Computed values

formula & case & functional & remark & result \\
\hline
N vacancy near the interface of a SiO$_{2}$ layer on the polar faces of GaN & 1.3 Å inside GaN from interface 1, SiO$_{2}$/GaN on the (0001) Ga face & DFT (r2SCAN) & one site in one model; one charge is only metastable; the defect moves or rebonds away from this site; includes a wider rearrangement of the stack; the same calculation in HSE06 missed its lab check & transition level above valence band of GaN (0/-1) 2.47 eV; transition level above valence band of GaN (-1/-2) 3.70 eV; transition level above valence band of GaN (-1/-3) 3.63 eV \\
O-vacancy defect near the interface between Al$_{2}$O$_{3}$ and GaN(0001) & GaN(0001)/a-Al$_{2}$O$_{3}$, Ga face, interface 1, 2.7 Å into a-Al$_{2}$O$_{3}$, site coordinated by 3 Al & DFT (r2SCAN) & one site in one model; one charge is only metastable; a nearby site is lower; a lower state of another sort isn't counted; the carrier is trapped on other atoms nearby; not converged with the cell's size; the same calculation in HSE06 missed its lab check & transition level above valence band of GaN (+1/0) 2.42 eV \\